According to MACE-MPA-0 (machine-learned potential), intermetallic La$_4$CuPdSn$_8$ [No. 8] has a V/N of 27.2 Å³/atom.

At the BEEF-vdW level, a molybdenum atom occupying a germanium lattice site (Mo$_\text{Ge}$) in Heusler MnCo$_2$Ge (1 in 8) shows a mean density of states in a window of roughly ±0.4 eV centred on E$_F$ of 0.388 states/eV per atom, a spin polarization around the Fermi energy of 54.19 %, a net spin magnetisation per cell of 42 μB and a largest on-site spin moment of 3.183 μB.

At the DFT (PBEsol) level, K$_2$SCl$_4$Br$_2$(101) surface [No. 87] (5.7 Å film) shows a conduction band minimum below the vacuum level of 4.25 eV.

According to DFT (r2SCAN), Cs$_2$PbSbH(010) surface [No. 11] (9.3 Å film) has a geometric slab thickness excluding atomic radii of 7.982 Å and a min. internuclear distance of 1.928 Å.

According to DFT (r2SCAN), Sb substituting for Bi (site 2 of 2) in BaBiO3 [P-1] (1 in 6) has an energy of substitution of -2.34 eV.

At the hybrid DFT (HSE06) level, the (11-20) surface of SrNbO3 [R-3c] (8.5 Å film) shows a mean density of states in a window of roughly ±0.2 eV centred on E$_F$ of 0.290 states/eV per atom.

At the optB88-vdW level, a neutral vacant zirconium site (Va$_\text{Zr}$) in Zr$_2$Ta$_2$MoC$_5$ (zirconium tantalum molybdenum carbide) [No. 12] (30-atom cell) shows a mean density of states in a window of roughly ±0.4 eV centred on E$_F$ of 0.287 states/eV per atom.

According to DFT (PBEsol), Pd substituting for Ni (site 2 of 4) in IrCo5Ni4 [P3m1] (25% Pd) (remark: doubtful) has a mean density of states in a window of roughly ±0.4 eV centred on E$_F$ of 1.157 states/eV per atom, a spin polarization around the Fermi energy of -46.31 % and a net spin magnetisation per cell of 10.78 μB.

According to PET-OMat-S (machine-learned potential), a chlorine atom occupying an iodine lattice site (Cl$_\text{I}$) in gold monoiodide [No. 67] (1 in 16) (remark: doubtful: it includes the strain energy of another functional's geometry) has an energy of substitution of -0.39 eV.

According to hybrid DFT (HSE06), BaRhO$_6$I(11-20) surface [No. 149] (5.2 Å film) has a computed band gap E$_g$ of 2.51 eV.

At the DFT (PBEsol) level, neutral antisite ruthenium on the aluminum sublattice (Ru$_\text{Al}$) in intermetallic RuAl$_{12}$ [No. 204] (26-atom cell) shows a mean density of states in a window of roughly ±0.4 eV centred on E$_F$ of 0.347 states/eV per atom.

At the DFT (r2SCAN) level, the (11-20) face of CsInBiH (cesium indium bismuth hydride) [No. 156] (7.1 Å film) shows a γ$_{surf}$ of 0.32 J/m2.